DFT results

1. P-4m2 phase of Si3Ge with nitrogen substituted for 0.521% of its silicon atoms (1.9×10²⁰ dopants per cm³), ordered alloy, periodic array of neutral dopants, site beside 4 Si, at the undoped r2SCAN lattice, site symmetry m, no spin-orbit coupling: r²SCAN (remark: not checked against measurements) calculated E_g (undoped host) 0.553 eV, calculated gap between occupied and unoccupied bands of the doped supercell at the sampled k-points 0.519 eV
2. Br-substituted CdTe (F-43m, 6.25% Br occupancy on the Te site, 9.0×10²⁰ cm⁻³), periodic array of neutral dopants, at the undoped r2SCAN+rVV10 lattice, no spin-orbit coupling: TASK on r²SCAN geometries (remark: not checked against measurements) calculated E_g (undoped host) 1.981 eV
3. anatase TiO2 (I41/amd) with Cl on 1.56% of the O sites (9.1×10²⁰ cm⁻³), periodic array of neutral dopants, at the undoped r2SCAN lattice, site symmetry m, no spin-orbit coupling: r²SCAN (remark: not checked against measurements) calculated E_g (undoped host) 2.548 eV
4. 2H-MoS2 (P63/mmc) with a substitutional O_S density of 3.7×10²⁰ cm⁻³ (1% of the S sublattice), bulk layered crystal, periodic array of neutral dopants, at the undoped r2SCAN+rVV10 lattice, no spin-orbit coupling: r²SCAN on r²SCAN+rVV10 geometries (remark: not checked against measurements) calculated E_g (undoped host) 1.030 eV, calculated gap between occupied and unoccupied bands of the doped supercell at the sampled k-points 1.032 eV
5. 2H-MoSe2 (P63/mmc) with a substitutional Hf_Mo density of 6.7×10²⁰ cm⁻³ (4.17% of the Mo sublattice), bulk layered crystal, periodic array of neutral dopants, at the undoped r2SCAN+rVV10 lattice, no spin-orbit coupling: r²SCAN on r²SCAN+rVV10 geometries (remark: not checked against measurements) calculated E_g (undoped host) 0.998 eV
6. substitutionally Cl-doped MgZnO2 (Pmc21), Cl_O on 1.56% of the O sites, 6.6×10²⁰ cm⁻³, ordered alloy, periodic array of neutral dopants, site beside 2 Mg and 2 Zn, at the undoped r2SCAN lattice, site symmetry m, no spin-orbit coupling: r²SCAN (remark: not checked against measurements) calculated E_g (undoped host) 2.659 eV
7. 2H-MoS2 (P63/mmc) with a substitutional Hf_Mo density of 7.7×10²⁰ cm⁻³ (4.17% of the Mo sublattice), bulk layered crystal, periodic array of neutral dopants, at the undoped r2SCAN+rVV10 lattice, no spin-orbit coupling: TASK on r²SCAN+rVV10 geometries (remark: not checked against measurements; the band edge that is followed isn't the host's outermost in this method) calculated E_g (undoped host) 1.225 eV
8. 2H-WSe2 (P63/mmc) with Ti on 12.5% of the W sites (2.0×10²¹ cm⁻³), bulk layered crystal, periodic array of neutral dopants, at the undoped r2SCAN+rVV10 lattice, no spin-orbit coupling: HSE06 on r²SCAN+rVV10 geometries (remark: not checked against measurements) calculated E_g (undoped host) 1.496 eV, calculated gap between occupied and unoccupied bands of the doped supercell at the sampled k-points 0.338 eV
9. Si-doped AlP (F-43m, 6.25% of P sites substituted, 1.5×10²¹ cm⁻³), periodic array of neutral dopants, at the undoped r2SCAN lattice, no spin-orbit coupling: HSE06 on r²SCAN geometries (remark: not checked against measurements) calculated E_g (undoped host) 2.284 eV
10. tin-doped c-BN (F-43m) (Sn on 3.12% of B sites, 2.7×10²¹ Sn atoms per cm³), periodic array of neutral dopants, at the undoped r2SCAN lattice, no spin-orbit coupling: r²SCAN (remark: not checked against measurements) calculated E_g (undoped host) 4.990 eV
11. 2H-MoSe2 (P63/mmc) with a substitutional Ti_Mo density of 6.7×10²⁰ cm⁻³ (4.17% of the Mo sublattice), bulk layered crystal, periodic array of neutral dopants, at the undoped r2SCAN+rVV10 lattice, no spin-orbit coupling: HSE06 on r²SCAN+rVV10 geometries (remark: not checked against measurements) calculated E_g (undoped host) 1.388 eV
12. 2H-WSe2 (P63/mmc) with Hf on 4.17% of the W sites (6.7×10²⁰ cm⁻³), bulk layered crystal, periodic array of neutral dopants, at the undoped r2SCAN+rVV10 lattice, no spin-orbit coupling: HSE06 on r²SCAN+rVV10 geometries (remark: not checked against measurements) calculated E_g (undoped host) 1.497 eV
13. P-4m2 phase of Si3Ge with sulfur substituted for 2.08% of its silicon atoms (7.5×10²⁰ dopants per cm³), ordered alloy, periodic array of neutral dopants, site beside 2 Si and 2 Ge, at the undoped r2SCAN lattice, site symmetry mm2, no spin-orbit coupling: r²SCAN (remark: not checked against measurements) calculated E_g (undoped host) 0.553 eV
14. Ti-doped 3C-SiC (F-43m) with 3.12% of the C sites substituted (1.5×10²¹ cm⁻³), periodic array of neutral dopants, at the undoped r2SCAN lattice, site symmetry 3m, no spin-orbit coupling: TASK on r²SCAN geometries (remark: not checked against measurements) calculated E_g (undoped host) 1.990 eV, calculated gap between occupied and unoccupied bands of the doped supercell at the sampled k-points 0.243 eV
15. V-doped SiGe (F-43m, 6.25% of Si sites substituted, 1.5×10²¹ cm⁻³), ordered alloy, periodic array of neutral dopants, at the undoped r2SCAN lattice, no spin-orbit coupling: HSE06 on r²SCAN geometries (remark: not checked against measurements) calculated E_g (undoped host) 1.091 eV
16. silicon-doped c-BN (F-43m) (Si on 6.25% of N sites, 5.3×10²¹ Si atoms per cm³), periodic array of neutral dopants, at the undoped r2SCAN lattice, site symmetry -43m, no spin-orbit coupling: r²SCAN (remark: not checked against measurements) calculated E_g (undoped host) 4.990 eV